{"formula": "F-terminated m-HfO2(-111) (18.3 F nm⁻²)", "case": "N atom (bonded to H and 2 C, and to Hf of the surface) of intact adsorbed HNMe2, coverage 0.76 per nm²", "xc": "r²SCAN ΔSCF on r²SCAN+rVV10 geometries", "remark": "not checked against measurements; the surface is metastable, as it has a lower form; a bond of the surface opens", "core-level N 1s binding-energy shift (relative to N bonded to H and 2 C in gaseous HNMe2) [eV]": 1.29, "initial-state part of the N 1s shift (relative to N bonded to H and 2 C in gaseous HNMe2) [eV]": 3.00, "final-state (screening) part of the N 1s shift (relative to N bonded to H and 2 C in gaseous HNMe2) [eV]": -1.71}
{"formula": "hydroxylated α-cristobalite SiO2(101) (single silanols, 4.9 OH/nm²)", "case": "N atom (in C8H19MoN2S; bonded to C and Mo; one of 2 alike) of the adsorbed product of the step O-Mo(NtBu)2(NMe2)* + H2S → O-Mo(NtBu)2(SH)* + HNMe2 (earlier: Mo(NtBu)2(NMe2)2 binds at O-H and loses NMe2 as HNMe2), coverage 0.61 per nm²", "xc": "r²SCAN ΔSCF on r²SCAN+rVV10 geometries", "remark": "not checked against measurements; the product may have lower forms", "core-level N 1s binding-energy shift (relative to N bonded to C and Mo in gaseous Mo(NtBu)2(NMe2)2) [eV]": 0.91, "initial-state part of the N 1s shift (relative to N bonded to C and Mo in gaseous Mo(NtBu)2(NMe2)2) [eV]": 1.33, "final-state (screening) part of the N 1s shift (relative to N bonded to C and Mo in gaseous Mo(NtBu)2(NMe2)2) [eV]": -0.42}
{"formula": "Si3N4/Al0.25Ga0.75N stack with interfaces on the polar Al0.25Ga0.75N faces", "case": "N atom (bonded to 4 Si at 1.82 to 1.99 Å; 4.8 Å from the defect's centre; 3.6 Å into the amorphous Si3N4 from the interface at the metal face (0001) of Al0.25Ga0.75N) at an N vacancy (charge +3; 1.2 Å into the amorphous Si3N4 from the interface at the metal face (0001) of Al0.25Ga0.75N) in a stack", "xc": "r²SCAN ΔSCF on HSE06 geometries", "remark": "atoms' shifts narrowly missed their lab check; one small model of the interface", "core-level N 1s binding-energy shift (relative to the same atom without the defect) [eV]": 2.20}
{"formula": "Si3N4 on the polar faces of GaN", "case": "N atom (bonded to 3 Ga at 1.84 to 1.85 Å; 0.0 Å from the defect's centre; 0.9 Å into the GaN from the interface at the N face (000-1) of GaN) at an N dangling bond (backed by three Ga) (charge -1; 0.9 Å into the GaN from the interface at the N face (000-1) of GaN) in a stack", "xc": "r²SCAN ΔSCF on HSE06 geometries", "remark": "atoms' shifts narrowly missed their lab check; one small model of the interface", "core-level N 1s binding-energy shift (relative to the mean line inside the GaN without the defect) [eV]": -1.57}
{"formula": "wurtzite AlN", "sg": "P63mc", "case": "Sc on Al's site next to interstitial H, charge -1, atom: N with 3 Al at 1.83 to 1.88 Å and 1 Sc at 2.07 Å, 2.1 Å from the defect", "xc": "HSE06 ΔSCF on r²SCAN geometries", "remark": "such values missed their lab check", "core-level N 1s binding-energy shift (relative to the perfect crystal) [eV]": -1.22}
{"formula": "Si2N2O", "sg": "Cmc21", "case": "P on Si's site next to P on Si's site, charge -2, atom: N with 1 P at 1.53 Å and 1 Si at 1.65 Å, 1.5 Å from the defect", "xc": "HSE06 ΔSCF on r²SCAN geometries", "remark": "such values missed their lab check", "core-level N 1s binding-energy shift (relative to the perfect crystal) [eV]": -2.57}
{"formula": "clean Ir(111)", "case": "N atom (bonded to 2 C and Zr; one of 2 alike) of intact adsorbed Zr(NEtMe)4, coverage 0.63 per nm²", "xc": "PBEsol ΔSCF on r²SCAN+rVV10 geometries", "remark": "not checked against measurements", "core-level N 1s binding-energy shift (relative to N bonded to 2 C and Zr in gaseous Zr(NEtMe)4, after adding the adsorbate-free surface's work function) [eV]": 0.33}
{"formula": "Si4O5N2 film on the Si(001) substrate", "case": "N atom (bonded to 3 Si at 1.74 to 1.82 Å; 3.5 Å from the defect's centre; 1.9 Å into the amorphous Si4O5N2 from the interface) at a Si dangling bond (backed by three Si, a centre of the Pb family) with P in place of the Si (charge 0; 0.9 Å into the Si from the interface) in a stack", "xc": "PBEsol ΔSCF on HSE06 geometries", "remark": "atoms' shifts narrowly missed their lab check; one small model of the interface", "core-level N 1s binding-energy shift (relative to the mean line inside the amorphous Si4O5N2 without the defect) [eV]": 0.04, "initial-state part of the N 1s shift (relative to the mean line inside the amorphous Si4O5N2 without the defect) [eV]": 0.65, "final-state (screening) part of the N 1s shift (relative to the mean line inside the amorphous Si4O5N2 without the defect) [eV]": -0.61}
{"formula": "β-Si3N4(0001) slab terminated by 6.0 NH2 and 6.0 NH per square nanometer of surface", "case": "N atom (in Cl2H3N2Si; bonded to 2 H and N; accepting an H bond from N, donating an H bond to N) of the adsorbed product of the step N-SiCl3* + N2H4 → N-SiCl2(NHNH2)* + HCl (earlier: SiCl4 binds at N-H and loses Cl as HCl), coverage 0.67 per nm²", "xc": "PBEsol ΔSCF on r²SCAN+rVV10 geometries", "remark": "not checked against measurements; the product may have lower forms", "core-level N 1s binding-energy shift (relative to N bonded to 2 H and N in gaseous N2H4) [eV]": -1.55}
{"formula": "clean Mo(110)", "case": "N atom (bonded to 2 C and Mo) of intact adsorbed Mo(NMe2)4, coverage 0.89 per nm²", "xc": "RPBE ΔSCF on r²SCAN+rVV10 geometries", "remark": "not checked against measurements; partly dissociated, with a bond stretched by over 18%", "core-level N 1s binding-energy shift (relative to N bonded to 2 C and Mo in gaseous Mo(NMe2)4, after adding the adsorbate-free surface's work function) [eV]": -0.64}
{"formula": "pseudomorphic Al0.25Ga0.75N/GaN(0001)", "case": "N atom (bonded to 4 Ga at 1.92 to 1.97 Å; 3.2 Å from the defect's centre; 6.1 Å into the GaN from the interface at the N face (000-1) of GaN) at an N vacancy (charge -1; 6.2 Å into the GaN from the interface at the N face (000-1) of GaN) in a stack", "xc": "HSE06 ΔSCF", "remark": "atoms' shifts narrowly missed their lab check; one small model of the interface; the alloy is an ordered stand-in", "core-level N 1s binding-energy shift (relative to the mean line inside the GaN without the defect) [eV]": -0.62}
{"formula": "gaseous imidazole", "case": "N atom (bonded to H and 2 C), isolated molecule", "xc": "CCSD(T) with a fixed core hole on r²SCAN+rVV10 geometries", "core-level N 1s binding-energy shift (relative to N bonded to 3 H in gaseous NH3) [eV]": 1.20}
{"formula": "bare TiN(100)", "case": "N atom (in C10H24N3W; bonded to C and W, and to Ti of the surface) of the adsorbed product of the step W(NtBu)2(NMe2)2 → W(NtBu)2(NMe2)* + NMe2*, coverage 0.86 per nm²", "xc": "PBEsol ΔSCF on r²SCAN+rVV10 geometries", "remark": "not checked against measurements; the product may have lower forms", "core-level N 1s binding-energy shift (relative to N bonded to C and W in gaseous W(NtBu)2(NMe2)2, after adding the adsorbate-free surface's work function) [eV]": -1.70}
{"formula": "bare InAs(110) surface", "case": "N atom (in C2H6N; bonded to 2 C, and to In of the surface) of the adsorbed product of the step Hf(NMe2)4 → Hf(NMe2)3* + NMe2*, coverage 0.64 per nm²", "xc": "r²SCAN ΔSCF on r²SCAN+rVV10 geometries", "remark": "not checked against measurements; the product may have lower forms", "core-level N 1s binding-energy shift (relative to N bonded to 2 C and Hf in gaseous Hf(NMe2)4) [eV]": -1.35, "initial-state part of the N 1s shift (relative to N bonded to 2 C and Hf in gaseous Hf(NMe2)4) [eV]": 0.42, "final-state (screening) part of the N 1s shift (relative to N bonded to 2 C and Hf in gaseous Hf(NMe2)4) [eV]": -1.77}
{"formula": "clean a-InGaZnO4 slab", "case": "N atom (in C10H30N5Ta; bonded to 2 C and Ta, and to Ga of the surface; one of 2 alike) of reacted Ta(NMe2)5 (split into C8H24N4Ta (on Ga and O) and C2H6N (on Ga)), coverage 0.86 per nm²", "xc": "r²SCAN ΔSCF on r²SCAN+rVV10 geometries", "remark": "not checked against measurements; one small patch, and a learned potential made the glass; other products may be lower", "core-level N 1s binding-energy shift (relative to N bonded to 2 C and Ta in gaseous Ta(NMe2)5, a mean over 5 such atoms) [eV]": 1.35, "initial-state part of the N 1s shift (relative to N bonded to 2 C and Ta in gaseous Ta(NMe2)5, a mean over 5 such atoms) [eV]": 2.28, "final-state (screening) part of the N 1s shift (relative to N bonded to 2 C and Ta in gaseous Ta(NMe2)5, a mean over 5 such atoms) [eV]": -0.93}
{"formula": "O-enriched TiN(001)/monoclinic ZrO2(010)/TiN(001) heterostructure (O excess of 5.5 nm⁻²)", "case": "N atom (bonded to 6 Ti at 2.10 to 2.20 Å; 2.9 Å from the defect's centre; 4.3 Å into the electrode from the electrode's other outer plane) at O on N's site (4.3 Å into the electrode from the electrode's outer plane) in a stack", "xc": "r²SCAN ΔSCF", "remark": "atoms' shifts narrowly missed their lab check; one small model of the interface", "core-level N 1s binding-energy shift (relative to the same atom without the defect) [eV]": -0.05}